Simulation summary

[r²SCAN+rVV10 on rescaled r²SCAN geometries] cubic Cu (space group Fm-3m), Cl at a vacancy trap site, Cl next to 12 Cu (remark: not checked against measurements; the small cell strains the interstitial, raising its energy): binding energy of interstitial chlorine to the vacancy excluding ZPE (positive for attraction) = 3.79 eV, trapping energy of interstitial chlorine at the vacancy (positive if trapping is favourable, including r2SCAN zero-point energy) = 3.83 eV